Computed values

When In9B in P63/mmc is calculated with r2SCAN meta-GGA, the magnetization M is 0.0 μ_B/atom.

We ran r²SCAN+rVV10 on monoclinic Au₃RuP₃ in P2₁ and found that its E_form is -0.3 eV/atom.

When tetragonal BiTi₂CsTe in I4mm (double counting: fixed, bands: r2scan, kelvin: 600) is calculated with r²SCAN+DMFT at 600 K with no U on the anions and a fixed double counting, the magnetic-ion character at the poorer band edge in DMFT, set to 0 if gapless or if a wide band determines the gap is 0.00 %.

We ran r2SCAN meta-GGA on tetragonal MnThSiN in P4/nmm and found that its mean atomic volume is 18 Å^3/atom.

We ran r2SCAN meta-GGA on a tetragonal Hf₂Si(3 2 1) slab in I4/mcm and found that its specific surface energy is 2.5 J m-2.

We ran r²SCAN+rVV10 on monoclinic Al₃BiO₆ in P2₁/c and found that its E_form is -2.8 eV/atom.

We ran r2SCAN meta-GGA on hexagonal PtMg₂Si in P6₃/mmc and found that its shear modulus μ is 69 GPa and its modulus of elasticity is 170 GPa.

When monoclinic VNbTe₂ in P2/c is calculated with r²SCAN+rVV10, the calculated E_g is 0.5 eV.

We ran r²SCAN+rVV10 on trigonal Ga₂ZnAs₂ in P3m1 and found that its E_form is -0.3 eV/atom.

We ran r2SCAN meta-GGA on ZnGaAlO4 in P4122 and found that its theoretical density is 5.44 g cm⁻³, its E_hull (compound itself excluded from the hull) is 4 meV per atom and its cohesive energy (E_coh) is 5.20 eV/atom.

When Sr2GeO3 in P1 is calculated with r2SCAN meta-GGA, the mean atomic volume is 17 Å^3/atom.

We ran r2SCAN meta-GGA on Hf2Mn4AuGa2C3 in Cmcm and found that its shear modulus μ is 95 GPa and its modulus of elasticity is 220 GPa.